DFT-r2SCAN predicts that the (110) facet of Ti2WAl (space group P4/mmm) (11.4 Å thin film) has a surface energy σ of 2.41 J/m^2. DFT-PBEsol predicts that the (100) facet of tin arsenide (SnAs) (space group I4mm) (5.9 Å thin film) has a surface energy σ of 0.70 J/m^2. SG4 predicts that the (11-20) facet of SrLaCu2Sb2 (space group P-3m1) (6.6 Å thin film) (remark: doubtful: it includes the strain energy of another functional's geometry) has a surface energy σ of 1.05 J/m^2. DFT-PBEsol gives the (11-20) surface of SrRhAs (space group P63/mmc) (4.2 Å film) a surface energy σ of 1.07 J/m^2. MACE-MPA-0 (machine-learned potential) predicts that the (100) facet of InGaAl2P4 (space group I-42m) (8.4 Å thin film) has a surface energy σ of 1.02 J/m^2. r2SCAN+SOC predicts that the (10-11) surface of Mo2Al (space group P-3m1) (11.0 Å film) (remark: doubtful: it includes the strain energy of another functional's geometry) has a surface energy σ of 2.53 J/m^2. PET-MAD-S 1.6 (machine-learned potential) gives the (110) surface of AuSnSb2 (space group I-42d) (4.5 Å film) a surface energy σ of 0.43 J/m^2. DFT-r2SCAN gives the (101) facet of Hf3RhCu2 (space group P4/mmm) (9.2 Å thin film) a surface energy σ of 2.07 J/m^2. AM05 predicts that the (010) facet of Cs4RhO4 (space group C2/m) (6.6 Å thin film) (remark: doubtful: it includes the strain energy of another functional's geometry) has a surface energy σ of 0.36 J/m^2. DFT (LDA) gives the (100) facet of Ni2CuAl (space group I4/mmm) (9.3 Å thin film) (remark: doubtful: it includes the strain energy of another functional's geometry) a surface energy σ of 2.40 J/m^2. DFT-r2SCAN predicts that the (100) facet of Sr2ScO3Cl (space group P4/nmm) (10.2 Å thin film) has a surface energy σ of 0.87 J/m^2. EAM (force field) predicts that the (100) facet of WCo3 (space group Pmmn) (6.1 Å thin film) has a surface energy σ of 1.78 J/m^2. HSE03 gives the (0001) facet of CaMg3Cu3 (space group P63/m) (4.2 Å thin film) (remark: doubtful: it includes the strain energy of another functional's geometry) a surface energy σ of 0.84 J/m^2. r2SCAN+rVV10 predicts that the (100) facet of La2TaN3O (space group Immm) (4.0 Å thin film) has a surface energy σ of 1.28 J/m^2. DFT-PBEsol gives the (110) facet of Fe2PtAu (space group P4/mmm) (5.7 Å thin film) a surface energy σ of 2.06 J/m^2. vdW-DF3-opt2 predicts that the (010) surface of Ba6NO3F2 (space group C2/m) (17.6 Å film) (remark: doubtful: it includes the strain energy of another functional's geometry) has a surface energy σ of 0.51 J/m^2. DFT-HSE06 gives the (110) facet of La4YCu5 (space group P4/mmm) (10.0 Å thin film) (remark: doubtful: it includes the strain energy of another functional's geometry) a surface energy σ of 0.83 J/m^2. DFT-r2SCAN gives the (010) facet of Na2Li2NpO5 (space group Cm) (6.7 Å thin film) (remark: doubtful: it includes the strain energy of another functional's geometry) a surface energy σ of 0.58 J/m^2. r2SCAN+rVV10 gives the (001) surface of LiRuO3 (space group P21/m) (7.1 Å film) a surface energy σ of 1.08 J/m^2. DFT-r2SCAN gives the (110) facet of Pb3Sn2SeTe4 (space group I4/mmm) (6.3 Å thin film) a surface energy σ of 0.14 J/m^2. DFT-PBEsol gives the (110) surface of Ca4YSe5 (space group I4/mmm) (11.6 Å film) a surface energy σ of 0.46 J/m^2. MACE-MPA-0 (machine-learned potential) gives the (001) facet of RuNiSi (space group Pnma) (10.4 Å thin film) a surface energy σ of 2.64 J/m^2. PET-OMat-S (machine-learned potential) predicts that the (001) facet of PuPt (space group Cmcm) (17.0 Å thin film) has a surface energy σ of 1.07 J/m^2. DFT-PBEsol gives the (11-20) facet of Co4Pt2Cu (space group R-3m) (6.5 Å thin film) a surface energy σ of 2.32 J/m^2.